formula  symmetry  case  measured  method  remark  calculated band-gap energy [eV]
Ge2Si3  R-3m, No. 166  +4.5% biaxial (11-20) strain at constant perpendicular cell length  -  GFN1-xTB (tight binding)  -  0.4
Mn2NiZn  P4/mmm  -  -  r2SCAN meta-GGA  -  0.0
GeHf2O8Zr  P2/m, No. 10  (001) in-plane biaxial strain of -1%  -  HSE06@PBE  -  4.5
AlGaAs2  Ima2  -  -  DFT-LDA  -  0.8
rock-salt IK  -  -  band gap = 6.0 eV (rocksalt)  DFT-LDA  -  4.1
InKTe2  I4/mcm, No. 140  -  -  HSE06@PBE  -  1.7
LuGe2TaO6  P4/mmm  -  -  DFT (PBEsol)  doubtful: the gap is so narrow that the bands may be crossed or inverted  0.1
ClMnO3Sr2  P4/nmm, No. 129  spin-paired calculation  -  DFT (PBEsol)  -  0.0
HfTaTe8Zr2  P2/m, No. 10  -  -  PBE+D3(BJ)  -  0.0
O4SnW  P4/mmm, No. 123  (110) in-plane biaxial strain of -1.2%  unstrained O4SnW (β, cubic, P213): band gap = 2.6 eV  DFT (PBE)  -  0.0
GeSe6SiSn  P2, No. 3  +1.6% biaxial (100) strain at constant perpendicular cell length  -  HSE06@PBE  -  1.0
BaO6SrZr2  P4/mmm, No. 123  -  -  rSCAN  -  3.8